DFT results

At the RPBE level, interstitial O at the asymmetric 33.6° grain boundary (-2 -13 5)/(-3 -3 2) (Σ33) in bcc Mo (site ranked 8 of 90 from the most stable by a learned potential, 0.72 solute atoms per nm²) (remark: not checked against measurements) shows a solute energy relative to that at its most favourable site in bulk Mo (negative values indicate a segregation tendency) of -1.83 eV. At the r2SCAN meta-GGA level, a near-interface N vacancy in SiO<sub>2</sub>/Si<sub>3</sub>N<sub>4</sub> (5.8 Å into the amorphous Si3N4 from interface 1, at a site bonded to 3 Si, Fermi level at the VBM of amorphous Si3N4, against N2 molecules) (remark: one site in one model; includes a wider rearrangement of the stack; probably a metastable form; not checked against measurements) shows a formation energy (q = -2) of 8.63 eV. At the LAK on r²SCAN geometries level, an O atom (bonded to 2 In and 2 Zn; 3.16 Å from the defect) at interstitial H (charge -1; as a hydroxyl; nearest metals In at 2.5 Å, Zn at 2.6 Å, In at 2.8 Å, Zn at 2.8 Å and Zn at 2.8 Å) in low-density a-InGaZnO<sub>4</sub> model with ρ = 4.75 g·cm⁻³ (remark: such values missed their lab check; a learned potential made the glass; metals trap two of the electrons, and in HSE06 such forms are almost never as stable as charge +1; includes a lasting rearrangement of the glass; the sign means little, as η is near 1) shows a C_Q(¹⁷O) of -1.52 MHz. At the transition-state theory on optB88-vdW//r²SCAN+rVV10 level, the reaction [C2H3O2]* + Hf(NMe2)4 → NMe2* + [C2H3O2]Hf(NMe2)3* (Hf(NMe2)4 = tetrakis(dimethylamido)hafnium) at a full inhibitor layer of acetic acid (bound by AcOH + OH* → C2H3O2* + H2O; 4.1 per nm²), less one molecule per cell, on amorphous MoO<sub>3</sub> with an OH density of 4.1 nm⁻², as a model of native Mo oxide (1.46 nm² cell, gas at 10 Pa) (remark: not checked against measurements; a structure isn't fully relaxed; from a constrained structure, not a true saddle; its electronic state is in doubt; one patch of a glass that a learned potential made; the product can fall back, so it assumes a further step that takes 1 s; the reference layer relaxed to a lower form; with estimated vibrations) shows a log10 of the net rate per site in s⁻¹ at 150 °C, ignoring competing reactions of 3.0, a log10 of the net rate per site in s⁻¹ at 250 °C, ignoring competing reactions of 2.0 and a log10 of the net rate per site in s⁻¹ at 350 °C, ignoring competing reactions of -0.9. At the HSE06 + Boltzmann transport with a constant relaxation time level, HP-LaPdSn (r2SCAN structure) (remark: the same calculation in r2SCAN missed its lab check on Hall coefficients for a constant mean free path; so anisotropic that a polycrystal's value can lie far from the mean) shows an ordinary R<sub>H</sub> at 295 K (H ∥ a, low-field limit, negative if electron-like) of 5.93 ×10⁻¹⁰ m³/C, a weak-field ordinary Hall constant at 295 K for a c-axis field (positive if hole-like) of -18.8 ×10⁻¹⁰ m³/C and an orientationally averaged weak-field ordinary Hall coefficient at 295 K of -2.32 ×10⁻¹⁰ m³/C. According to PBEsol on HSE06 geometries, a Mn<sub>Si</sub> center in Si (charge -1, spin 2, about Cs symmetry, nucleus: Si with 4 Si at 2.33 to 2.36 Å, 3.94 Å from the atom with the most spin) (remark: may be spin-contaminated) has an atomic spin population (Voronoi partitioning) of 0.018 electrons. At the r²SCAN+rVV10 level, Ca/Ta co-doped zinc-blende GaN (16.7% Ca and 8.33% Ta, as fractions of cation sites) (stress-free, one quasi-random Ga36Ca8Ta4N48 cell) shows an effective CN of N of 3.6 and an average bond length of N of 1.971 Å. At the a collision-limit estimate on ωB97M-V//PBE0-D3(BJ) level, the gas-phase reaction CrO2(OiPr)2 → CrO2(OiPr) + OiPr (remark: not checked against measurements; unsure, as CCSD(T) disagrees) shows an upper limit of log10 k∞ (k∞ in s⁻¹) at 200 °C of -9.9, an upper limit of log10 k∞ (k∞ in s⁻¹) at 300 °C of -4.5 and an upper limit of log10 k∞ (k∞ in s⁻¹) at 400 °C of -0.7. According to r²SCAN-D4//ωB97X-D3(BJ), the gas-phase dissociative electron attachment e⁻ + BMe2(OAc) → BMe2⁻ + OAc (remark: not checked against measurements) has a thermodynamic threshold energy at 0 K of 5.38 eV. According to r²SCAN+rVV10, a free-standing (110) slab of monoclinic (P21/c) Hf<sub>0.5</sub>Zr<sub>0.5</sub>O<sub>2</sub> with 8 cation layers (Hf and Zr in alternate planes, with 1 × (O replaced by NH) on each face per 38 Å² cell) (remark: not checked against measurements; sensitive to the arrangement of H) has an average cation Bader charge in cation layer 1 (counted from the surface with the higher vacuum level) of 2.56 e, an average cation Bader charge in cation layer 2 (counted from the surface with the higher vacuum level) of 2.62 e, an average cation Bader charge in cation layer 3 (counted from the surface with the higher vacuum level) of 2.66 e, an average cation Bader charge in cation layer 4 (counted from the surface with the higher vacuum level) of 2.66 e, an average cation Bader charge in cation layer 5 (counted from the surface with the higher vacuum level) of 2.66 e and an average cation Bader charge in cation layer 6 (counted from the surface with the higher vacuum level) of 2.66 e. At the LAK on r²SCAN geometries level, an O atom (bonded to 1 Ga and 3 Zn; 3.93 Å from the defect) at interstitial H (charge -1; as H on metal; nearest metals Ga at 1.5 Å, Zn at 2.6 Å, Ga at 3.0 Å, Ga at 3.0 Å and Ga at 3.1 Å) in amorphous In-Ga-Zn oxide (In:Ga:Zn = 1:3:2) (remark: such values missed their lab check; a learned potential made the glass; usually not the lowest form at this charge) shows a C_Q(¹⁷O) of 2.54 MHz. At the ωB97M-V/SMD//B3LYP-D4 with no outer waters level, the neutral complex [Si(C<sub>6</sub>H<sub>5</sub>O<sub>3</sub>)(OH)<sub>3</sub>] in water (tetrahedral, singlet, ligand bound by 1 phenolic O; ligand, in any protonation state: maltolate) shows a HOMO energy of -9.013 eV, an orbital energy of the possibly diffuse LUMO of 0.557 eV, a continuum solvation energy of -66.6 kJ/mol and a total dipole moment of 10.47 D. According to LAK on r²SCAN geometries, heavily aluminum-doped 4H-SiC (P6_3mc) with 1.56% silicon-site substitution (7.6×10²⁰ cm⁻³) (periodic array of neutral dopants, site beside 4 C (hexagonal), at the undoped r2SCAN lattice, site symmetry 3m, no spin-orbit coupling) (remark: the same calculation in HSE06 missed its lab check; another form is close in energy, and other methods may prefer it) has a rigid-band c-axis hole optical mass of the dopant-free host at the same carrier concentration of 1.04 m_0 and a m*<sub>opt</sub> ⊥ c (rigid-band model of the undoped host at the same hole density) of 1.12 m_0. According to ωB97X-D3(BJ), gaseous ZrF3⁻ (singlet, anion of: zirconium trifluoride) has a harmonic vibrational frequency of mode 1 of 6 (ascending order) of 94 cm-1, a harmonic vibrational frequency of mode 2 of 6 (ascending order) of 129 cm-1, a harmonic vibrational frequency of mode 3 of 6 (ascending order) of 133 cm-1, a harmonic vibrational frequency of mode 4 of 6 (ascending order) of 559 cm-1, a harmonic vibrational frequency of mode 5 of 6 (ascending order) of 597 cm-1 and a harmonic vibrational frequency of mode 6 of 6 (ascending order) of 597 cm-1. At the PW6B95-D3(BJ)//ωB97X-D3(BJ) level, the reactant complex of the gas-phase reaction Si(CH3)2(N(CH3)2)2 + cyclo[OSiH2OSiH2] → Si(CH3)2(N(CH3)2)(OSiH2OSiH2N(CH3)2) (singlet; second reactant: a molecular model of a siloxane ring of two Si; surface modeled: silica) (remark: not checked against measurements) shows an enthalpy relative to the separated reactants at 298 K of -60.2 kJ/mol. At the HSE06 ΔSCF level, an O atom (bonded to 2 Si at 1.62 to 1.64 Å with an angle of 131°; 0.2 Å from the defect's centre; 3.2 Å into the amorphous Si4O5N2 from the interface) at an N vacancy (charge -1; 3.0 Å into the amorphous Si4O5N2 from the interface) in a stack of Si<sub>4</sub>O<sub>5</sub>N<sub>2</sub> film on the Si(001) substrate (remark: atoms' shifts narrowly missed their lab check; one small model of the interface; atoms move off their sites) shows an oxygen 1s binding energy minus its average over the interior of the amorphous Si<sub>4</sub>O<sub>5</sub>N<sub>2</sub> lacking the defect of -0.89 eV. According to ωB97X-D3(BJ), gaseous YCl2Br (name: bromodichloroyttrium) has a harmonic vibrational frequency of mode 1 of 6 (ascending order) of 44 cm-1, a harmonic vibrational frequency of mode 2 of 6 (ascending order) of 64 cm-1, a harmonic vibrational frequency of mode 3 of 6 (ascending order) of 78 cm-1, a harmonic vibrational frequency of mode 4 of 6 (ascending order) of 264 cm-1, a harmonic vibrational frequency of mode 5 of 6 (ascending order) of 373 cm-1 and a harmonic vibrational frequency of mode 6 of 6 (ascending order) of 397 cm-1. At the a collision-limit estimate on PBE0-D3(BJ) level, the gas-phase reaction Ir(C5Me5)(chd) → Ir(C5Me5) + chd (chd: 1,3-cyclohexadiene) (remark: not checked against measurements) shows an upper limit of log10 k∞ (k∞ in s⁻¹) at 200 °C of -28.7, an upper limit of log10 k∞ (k∞ in s⁻¹) at 300 °C of -19.9 and an upper limit of log10 k∞ (k∞ in s⁻¹) at 400 °C of -13.7. According to RPBE, Ni5/Cu(100) (lowest form found, unreacted with the surface) (remark: the same calculation in r2SCAN+rVV10 missed its lab check; a larger cell may hold a lower, longer shape) has an E<sub>detach</sub> (one atom to an isolated adatom) of 0.46 eV. According to RPBE ΔSCF on r²SCAN+rVV10 geometries, a surface W atom (bonded to H and 10 W; level with the adsorbate-free surface's top heavy atom; one of 2 alike) beside reacted PH3 (split into HP (on W) and 2 × H (on W)) on clean W(110) surface (coverage 0.88 per nm²) (remark: its lab check passed, but had no case like this; other products may be lower) has a W 4f7/2 core-level binding energy relative to E<sub>F</sub> (calibrated against one experimental peak) of 31.21 eV and a W 4f7/2 BE shift from the substrate signal of -0.18 eV. According to ωB97M-V/C-PCM//B3LYP-D4, the aqueous cleavage of the Si-Si bond of Si(OH)-Si under the dimer of a nine-atom cage cut from Si(100) and capped with H (a cluster model of silicon) by HF2⁻ (3 further explicit waters, etchant at 1 mol/L, associative path) (remark: this method missed its lab check; the change with temperature is unreliable) has a log10 of the pseudo-first-order Eyring rate constant per bond in s⁻¹ at 80 °C and 1 mol/L etchant of 2.8. According to PBEsol ΔSCF on HSE06 geometries, an O atom (bonded to 2 Al at 1.73 to 1.83 Å with an angle of 131°; 4.6 Å from the defect's centre; 2.7 Å into the amorphous Al2O3 from the interface) at an As vacancy (charge +3; 1.9 Å into the In0.5Ga0.5As from the interface) in a stack of Al<sub>2</sub>O<sub>3</sub> on In<sub>0.5</sub>Ga<sub>0.5</sub>As(001) with cation termination (remark: atoms' shifts narrowly missed their lab check; one small model of the interface; the alloy is an ordered stand-in; includes a wider rearrangement of the stack; a bond of the stack has broken) has a total minus initial-state O 1s BE shift, both measured from the mean line inside the amorphous Al<sub>2</sub>O<sub>3</sub> with the defect absent of -0.51 eV. According to r²SCAN + T-matrix and Boltzmann transport, a Zn<sub>Ga</sub> center in alpha-Ga<sub>2</sub>O<sub>3</sub> (charge -1, no free-carrier scattering, 1e20 defects/cm³, averaged over directions) (remark: this method missed its lab check on dopants that give free carriers; the defect's scattering is probably a little low) has a lattice thermal conductivity κ<sub>L</sub> at 300 K for a boundary mean free path of 20 nm of 5.82 W/m·K, a lattice thermal conductivity κ<sub>L</sub> at 300 K for a boundary mean free path of 100 nm of 9.03 W/m·K and a lattice thermal conductivity κ<sub>L</sub> at 300 K for a boundary mean free path of 1000 nm of 13.4 W/m·K. At the DD-RSH-CAM level, a W<sub>i</sub> center in monoclinic HfO<sub>2</sub> (P2<sub>1</sub>/c, No. 14) (remark: a lower state may be missing; spin-orbit coupling matters here, and is left out; less sure for a partly filled d or f shell; a charge may not be stable; this method missed its lab check) shows an ε(5+/4+) − E<sub>v</sub> of 2.64 eV, an E<sub>c</sub> − ε(5+/4+) of 4.15 eV, an ε(4+/3+) − E<sub>v</sub> of 2.83 eV and an E<sub>c</sub> − ε(4+/3+) of 3.95 eV. According to rev-vdW-DF2//r²SCAN+rVV10, the reaction O-H* + Sn(OMe)4 → O-Sn(OMe)3* + MeOH (first ligand exchange) on hydroxylated wurtzite ZnO(0001), with 5.6 bridging OH per nm² (1.08 nm² cell) (remark: r2SCAN+rVV10 missed its lab check on barriers; the polar slab has an unscreened field) has a TS energy vs. separated reactants of -2.20 eV and an E<sub>b</sub>,rev referenced to the adsorbed products of 0.07 eV. According to r²SCAN+rVV10//rev-vdW-DF2, Rh(PF<sub>3</sub>)<sub>3</sub>* decomposition to Rh(PF<sub>3</sub>)<sub>2</sub>* + PF<sub>3</sub>* on an Si-terminated MnP-type RhSi(011) slab with axes labelled so that b < a < c (remark: this method puts whole depositions too far uphill) has a ΔE<sub>r</sub> (each adsorbed species calculated separately) of -0.34 eV. At the r²SCAN+rVV10//rev-vdW-DF2 level, the dissociation of adsorbed SiCl<sub>4</sub> into adsorbed SiCl<sub>3</sub> and Cl on O-covered, Si-terminated tetragonal MoSi<sub>2</sub>(112) (12.1 O nm⁻²) (1.24 nm² cell) (remark: not checked against measurements; the surface itself rearranges; the layer rearranges into a lower form than its reference; the layer has a lower arrangement that the search missed; may include a further rebuilding of the surface) shows a ΔE<sub>r</sub> (each adsorbed species calculated separately) of -0.29 eV. At the ωB97X-D3(BJ) level, gaseous Rh(MeCp)(cod)⁻ (doublet, anion of: (1,5-cyclooctadiene)(methylcyclopentadienyl)rhodium) (remark: the ion is at best metastable) shows a q<sub>Hirshfeld</sub>(Rh) of 0.32 e, a net charge on the methylcyclopentadienyl ligand from Hirshfeld population analysis of -0.61 e, a Hirshfeld charge on the 1,5-cyclooctadiene ligand of -0.71 e, a Hirshfeld spin population on the Rh atom of 0.71, a sum of Hirshfeld atomic spin populations over the methylcyclopentadienyl (MeCp) ligand of 0.17 and a Hirshfeld spin population on the 1,5-cyclooctadiene ligand of 0.11. At the scalar-relativistic Hartree-Fock level, the magnesium–scandium neutral-atom pair in isolation (lowest electronic state found, spin-unrestricted) (remark: unlike r2SCAN's) shows a N↑ − N↓ at 2.6 Å separation of 1 and a N↑ − N↓ at 2.8 Å separation of 1. According to transition-state theory on r²SCAN+rVV10, the reaction Ru(dmbd)(CO)3 → Ru(dmbd)(CO)2* + CO (Ru(dmbd)(CO)3 = tricarbonyl(2,3-dimethylbutadiene)ruthenium) on model SiOCH: methylated a-SiO<sub>2</sub>, 2.8 Si-CH<sub>3</sub> nm⁻², 1.4 OH nm⁻² (1.45 nm² cell, gas at 10 Pa) (remark: this method missed its lab check on sticking probabilities; one patch of a glass that a learned potential made; the slab may have a lower form) has a log10 of the net rate per site in s⁻¹ at 150 °C, ignoring competing reactions of -13.4, a log10 of the net rate per site in s⁻¹ at 250 °C, ignoring competing reactions of -11.2, a log10 of the net rate per site in s⁻¹ at 350 °C, ignoring competing reactions of -9.6 and a log10 of the net rate per site in s⁻¹ at 450 °C, ignoring competing reactions of -8.5. At the DLPNO-CCSD(T)/CBS//B3LYP-D4 plus ωB97M-V/SMD solvation level, the reaction in water with reactants Si(NH<sub>2</sub>)(OSiH<sub>3</sub>)<sub>3</sub> and H<sub>3</sub>PO<sub>4</sub> and products Si(NH<sub>2</sub>)(OSiH<sub>3</sub>)<sub>2</sub>(OP(O)(OH)<sub>2</sub>) and SiH<sub>3</sub>(OH) (undissociated molecules at 1 mol/L in pure water, no explicit solvent) (remark: checked against only a few measurements) shows a ΔG of reaction (25 °C) of -1.0 kJ/mol. At the optB88-vdW//rev-vdW-DF2 level, the formation of 2 O* from surface-bound O<sub>2</sub> on the (111) facet of Rh with CO already adsorbed at an areal density of 6.0 nm⁻² (1.01 nm² cell) (remark: the same calculation in rev-vdW-DF2 missed its lab check on clean surfaces' barriers) shows an intrinsic activation energy of the surface step, from the adsorbed reactant of 0.12 eV, an activation energy of the reverse reaction from the separately adsorbed products of 2.40 eV and a change in transition-state energy from the clean surface, with both energies relative to the gas of 0.21 eV.